DFT results

SG4 run on TaNb2MoGe8 (space group Pm), neutral vacant Ge site (site 6 of 8), 24-atom cell finished: density of states within about 0.4 eV of the Fermi energy = 0.548 states/eV per atom
r2SCAN meta-GGA run on Sc6Sb3AsSe2 (space group C2/m), neutral Se-on-Sc antisite (site 1 of 2), 36-atom cell finished: density of states within about 0.4 eV of the Fermi energy = 0.384 states/eV per atom
r2SCAN meta-GGA run on Ti2MoPd (space group P4/mmm), Hf substituting for Mo, 1 in 8 finished: density of states within about 0.4 eV of the Fermi energy = 0.720 states/eV per atom
HSE06 hybrid DFT run on Sc3Pd2In3 (space group P-62m), Zn-on-In substitution, 1 in 9 (remark: doubtful: the average over energy may be far from the value at the Fermi level itself, and can even change the other way) finished: density of states within about 0.4 eV of the Fermi energy = 0.471 states/eV per atom
GGA-PBEsol run on AlB2 (space group P6/mmm), Cr substituting for Al, 12.5% Cr finished: density of states within about 0.4 eV of the Fermi energy = 0.193 states/eV per atom, spin polarization ratio near the Fermi energy = -2.94 %
optB88-vdW run on V11Ir (space group C2/m), neutral vacant vanadium site (site 4 of 5), 24-atom cell finished: density of states within about 0.4 eV of the Fermi energy = 1.296 states/eV per atom
MVS run on HfMoN (space group P4/nmm) finished: density of states within about 0.4 eV of the Fermi energy = 0.390 states/eV per atom
r²SCAN+SOC run on infinite-layer SrCuO2 (space group P4/mmm), W-on-Cu substitution, 1 in 8 finished: density of states within about 0.4 eV of the Fermi energy = 0.177 states/eV per atom
HSE06 hybrid DFT run on BaPd2Al3 (space group P6/mmm), Ni substituting for Pd, 1 in 12 finished: density of states within about 0.4 eV of the Fermi energy = 0.536 states/eV per atom
vdW-DF2 run on ScCo4Au (space group F-43m), Zn-on-Au substitution, 1 in 4 finished: density of states within about 0.4 eV of the Fermi energy = 1.280 states/eV per atom, spin polarization ratio near the Fermi energy = -70.71 %, net spin magnetic moment per cell = 21.14 μ_B, largest local magnetic moment (spin contribution) = 1.463 μ_B
r2SCAN meta-GGA run on Zr12AgAl3 (space group P4/mmm) finished: density of states within about 0.4 eV of the Fermi energy = 0.881 states/eV per atom
r²SCAN+rVV10 run on Ti3Ni4 (space group R-3) finished: density of states within about 0.4 eV of the Fermi energy = 0.780 states/eV per atom
r2SCAN meta-GGA run on NiCuSn2 (space group Pmma) finished: density of states within about 0.4 eV of the Fermi energy = 0.462 states/eV per atom
r²SCAN+SOC run on Ca3Hg2As2P2 (space group Cm) finished: density of states within about 0.4 eV of the Fermi energy = 0.077 states/eV per atom
r2SCAN meta-GGA run on Cr2Ti3NbN6 (space group P3m1), neutral vacant Ti site (site 3 of 3), 48-atom cell finished: density of states within about 0.4 eV of the Fermi energy = 0.297 states/eV per atom, spin polarization ratio near the Fermi energy = -12.02 %, net spin magnetic moment per cell = 20.69 μ_B, largest local magnetic moment (spin contribution) = 2.498 μ_B
optB88-vdW run on Mg3RhAg (space group Cmcm) finished: density of states within about 0.4 eV of the Fermi energy = 0.391 states/eV per atom
GGA-PBEsol run on MnCo2Ni (space group P4/mmm) finished: density of states within about 0.4 eV of the Fermi energy = 1.504 states/eV per atom, spin polarization ratio near the Fermi energy = 30.97 %, largest local magnetic moment (spin contribution) = 2.115 μ_B
HSE06 hybrid DFT run on IrPtSi4 (space group Fddd), Ga-on-Si substitution, 1 in 16 finished: density of states within about 0.4 eV of the Fermi energy = 0.204 states/eV per atom
SG4 run on MgLa2CoC (space group P4/mmm), neutral interstitial C, 30-atom cell finished: density of states within about 0.4 eV of the Fermi energy = 0.687 states/eV per atom
optB88-vdW run on Pt4Pd3Al (space group C2/m), Zn substituting for Al, 1 in 4 finished: density of states within about 0.4 eV of the Fermi energy = 0.988 states/eV per atom
HSE06+D3(BJ) run on Hf3TaS7Se (space group P3m1) finished: density of states within about 0.4 eV of the Fermi energy = 0.179 states/eV per atom
TASK run on Zr4NiCu (space group I422), neutral Zr antisite on the Ni site, 24-atom cell finished: density of states within about 0.4 eV of the Fermi energy = 1.041 states/eV per atom
AM05 run on Nb3Cr (space group Fm-3m) finished: density of states within about 0.4 eV of the Fermi energy = 1.248 states/eV per atom
GGA-PBEsol run on PtPd5 (space group C2/m) finished: density of states within about 0.4 eV of the Fermi energy = 1.688 states/eV per atom
r2SCAN meta-GGA run on Ta4BiS7 (space group C2/m), close pair finished: density of states within about 0.4 eV of the Fermi energy = 0.476 states/eV per atom
DFT-LDA run on Cu2CdGeSe2Te2 (space group Fmm2), Br-on-Te substitution, 1 in 8 finished: density of states within about 0.4 eV of the Fermi energy = 0.285 states/eV per atom
AM05 run on Ba4AgGe (space group C2/c), neutral interstitial C atom, 24-atom cell (remark: doubtful: the average over energy may be far from the value at the Fermi level itself, and can even change the other way) finished: density of states within about 0.4 eV of the Fermi energy = 0.947 states/eV per atom
LAK run on VSn2PtS7Te (space group Cm) finished: density of states within about 0.4 eV of the Fermi energy = 0.332 states/eV per atom, spin polarization ratio near the Fermi energy = 40.47 %, largest local magnetic moment (spin contribution) = 1.672 μ_B
HSE06 hybrid DFT run on AuZn5 (space group P-62m), Al-on-Zn substitution (next to 3 Au and 9 Zn), 20% Al finished: density of states within about 0.4 eV of the Fermi energy = 0.137 states/eV per atom
AM05 run on Zr4V2C3N3 (space group P3m1), neutral vacant C site (site 2 of 3), 36-atom cell finished: density of states within about 0.4 eV of the Fermi energy = 0.524 states/eV per atom, spin polarization ratio near the Fermi energy = 16.30 %, net spin magnetic moment per cell = 2.508 μ_B, largest local magnetic moment (spin contribution) = 0.828 μ_B
HSE06 hybrid DFT run on 6R-tantalum(IV) selenide finished: density of states within about 0.4 eV of the Fermi energy = 0.459 states/eV per atom
DFT-LDA run on Nb3MoS7Se (space group R3m), neutral interstitial Se, 36-atom cell finished: density of states within about 0.4 eV of the Fermi energy = 0.565 states/eV per atom